Simulation summary

PBEsol predicts that Ag2H6N2IBr in Pm has a CBM effective mass of 0.39 mₑ.

OFR2 predicts that orthorhombic PdLi2F3Br in Amm2, no. 38 has a volume per atom of 14.0 Å^3/atom.

Experiment gives unstrained SnCo2Mn (Fm-3m) a saturation moment per atom of 1.27 μB. LDA gives cubic SnCo2Mn in Fm-3m, no. 225 ([110] axis strained uniaxially by +1.5%) a magnetization M of 1.25 μ_B/atom.

LDA predicts that cubic MoYRa2O6 in Fm-3m, no. 225 (+0.75% biaxial strain parallel to (001)) has a DOS within ~0.2 eV of EF of 0.364 states/eV per atom.

PBEsol gives monoclinic LiTa2 in P21/m, no. 11 (external pressure of 15 GPa) a lowest zone-centre optic mode frequency (negative when imaginary) of 70.44 cm⁻¹.

HSE06 predicts that cubic AlLa7 in Fm-3m, no. 225 (lattice parameters set to La7In values) has a DOS within ~0.2 eV of EF of 1.044 states/eV per atom.

HISS gives tetragonal Na4Fr4Te3Se in I4mm, no. 107 ([110] axis strained uniaxially by +2%) a lowest zone-centre optic mode frequency (negative when imaginary) of 26.82 cm⁻¹.

PET-OMat-S (machine-learned potential) gives triclinic Ca4AsP11 in P1, no. 1 a ΔEf of -0.56 eV atom⁻¹.